Mg$_{2}$SiSe$_{4}$ (I$\bar{4}$2m, tetragonal) by r2SCAN+rVV10 shifted to the HSE06 gap -> refractive index at long wavelengths 2.21, electronic permittivity 4.89, refractive index at 589 nm 2.31, birefringence at long wavelengths 0.055, birefringence at 589 nm 0.056, Abbe number 17
C$_{9}$H$_{7}$ClO$_{2}$ (P2$_{1}$/c, monoclinic) by r2SCAN+rVV10 shifted to the HSE06 gap -> refractive index at long wavelengths 1.71, electronic permittivity 2.91, refractive index at 589 nm 1.73, birefringence at long wavelengths 0.064, birefringence at 589 nm 0.067, Abbe number 53
K$_{3}$Na$_{3}$ScCl$_{8}$ (R$\bar{3}$m, rhombohedral) by r2SCAN+rVV10 shifted to the HSE06 gap -> refractive index at long wavelengths 1.60, electronic permittivity 2.56, refractive index at 589 nm 1.64, birefringence at long wavelengths 0.029, birefringence at 589 nm 0.049, onset of direct absorption at 1 per μm 1.76 eV
LuSI (Pmmn, orthorhombic) by r2SCAN+rVV10 shifted to the HSE06 gap -> refractive index at long wavelengths 2.21, electronic permittivity 4.87, refractive index at 589 nm 2.31, birefringence at long wavelengths 0.095, birefringence at 589 nm 0.120, Abbe number 16